| compound | symmetry | case | theory | remark | result |
|---|---|---|---|---|---|
| (100) AgZn₂GaS₄ surface | #121 | 11.0-Å-thick slab | DFT-HSE06 | - | EA 4.44 eV |
| (100) Sr₃AsSb surface | #59 | 4.7-Å-thick slab | DFT (LDA) | - | EA 2.21 eV |
| Ba6SnGeO2 | Fm-3m | - | DFT (LDA) | - | Hill-averaged shear modulus G_H 28.27 GPa; Hill-averaged Young's modulus 70.38 GPa; highest Γ-point phonon frequency of the simulation cell 314.4 1/cm; Voigt-Reuss-Hill Poisson ratio ν_VRH 0.245; longitudinal acoustic velocity (polycrystalline average) 3.772 km/s; transverse acoustic velocity v_T in polycrystalline form 2.193 km/s |
| HgGa₄Sb₄Te | #160 | - | SevenNet-l3i5 (machine-learned potential) | - | Hill-averaged shear modulus G_H 15.44 GPa; Hill-averaged Young's modulus 38.61 GPa; elastic stiffness coefficient c11 48.79 GPa; elastic stiffness coefficient c12 15.46 GPa; elastic stiffness coefficient c13 12.76 GPa; elastic stiffness coefficient c33 52.44 GPa |
| W2CoPt | I4/mmm | (100) surface, 7.5 Å film | BLYP | doubtful: it includes the strain energy of another functional's geometry | E_surf 2.07 J/m2 |
| MgCu₂I₄ | #121 | - | PBEsol+D3(BJ) | - | volume 29.7 A^3/atom |
| (010) Ba₃Au₄Cu₂ surface | #12 | 4.6-Å-thick slab | DFT-HSE06 | - | work function 3.23 eV |
| TiSiC₂ | #115 | - | MACE-MPA-0 (machine-learned potential) | - | elastic stiffness coefficient c44 79.63 GPa; Voigt-Reuss-Hill Poisson ratio ν_VRH 0.340; longitudinal acoustic velocity (polycrystalline average) 8.417 km/s; transverse acoustic velocity v_T in polycrystalline form 4.144 km/s; Debye temperature (elastic) 608.3 K |
| Mo₃Rh₅ | #38 | neutral Mo monovacancy (site 2 of 3), 32 atoms per supercell | DFT-r2SCAN | - | average displacement of first-nearest-neighbor atoms away from the defect site -0.029 Å; maximum displacement of a host atom from its unrelaxed position 0.064 Å |
| Ba3Ti2SnO9 | P-3m1 | - | DD-r²SCANH | - | calculated largest energy gap near the Fermi level 4.403 eV; calculated occupied-unoccupied gap 4.403 eV |
| Ca₂Bi₂SbPO₈ | #8 | - | GW (G₀W₀@HSE06) | - | calculated E_gap 3.80 eV |
| Ba₂CoZnN | #123 | Ir-on-Co substitution, on 1 of 6 sublattice sites | DFT-HSE06 | - | substitutional energy -1.56 eV |
| (11-20) FrOsF₆ surface | #148 | 8.1-Å-thick slab | r²SCAN+D3(BJ)-ATM | - | maximum atom-resolved spin moment 1.654 μ_B |
| NbTi2Te2Se4 | C2/m | - | rVV10 | - | mean density of states in a window of roughly ±0.4 eV centred on E_F 0.567 states/eV per atom; formation energy referenced to the C2/m phases of NbTi₂Te₆ and NbTi₂Se₆ 1.924 meV/atom |
| BaAl | #166 | Si-on-Al substitution, on 1 of 14 sublattice sites | DFT-HSE06 | doubtful | calculated occupied-unoccupied gap 0.000 eV |
| WAlO4 | Cmmm | (100) surface, 6.3 Å film | DFT-HSE06 | - | calculated E_gap 0.00 eV |
| L21 MnFe₂Ge | - | - | DFT-PBEsol | - | a 5.614 Å; density 8.982 g/cm3; mean nearest-neighbour (NN) spacing 2.431 Å; closest atom–atom distance 2.431 Å |
| Sc₂S₂Se | #71 | Y-on-Sc substitution, on 1 of 18 sublattice sites | DFT-HSE06 | - | substitutional energy -0.34 eV |
| GaAlAsSb | #115 | neutral Al monovacancy (next to 4 As), 32 atoms per supercell, pure elements as reference | DFT-r2SCAN | - | E_form 3.79 eV |
| Cs2Ge3Te5 | C2/m | - | PET-OMat-S+D3(BJ) (machine-learned potential) | - | frequency of the lowest Γ-point optical mode (negative values denote imaginary frequencies) 22.40 1/cm |
| L10 AuCu | P4/mmm | Ca substituting for Cu, 1 in 16 | DFT-r2SCAN | - | a 2.857 Å; c 3.670 Å; average nearest-neighbor distance at the 12-coordinate dopant site 2.869 Å; volume change per atom 3.127 % |
| (11-20) V₂O₃ surface | #148 | 9.5-Å-thick slab | DFT-PBEsol | - | mean nearest-neighbour (NN) spacing 1.897 Å; height difference between the highest and lowest nuclei in the film 9.559 Å; closest atom–atom distance 1.780 Å |
| Rh₂WO₆ | #136 | vanadium-on-W substitution, on 1 of 4 sublattice sites | DFT-PBEsol | - | mean density of states in a window of roughly ±0.4 eV centred on E_F 0.353 states/eV per atom |
| Ti3Ni4Si4 | C2/m | Zr substituting for Ti (6-fold site), 1 in 9 | DFT-r2SCAN | - | substitutional energy -0.66 eV |